DFT results

At the r2SCAN meta-GGA level, a (111)-oriented slab of molybdenum oxide MoO₂ (~8 Å thick, outermost O replaced by Se) shows a work function φ of 5.1 eV.
At the r²SCAN+D3(BJ)-ATM level, the (010) surface of IrSbAs (P21/c) (9.5 Å film) shows a work function φ of 4.9 eV.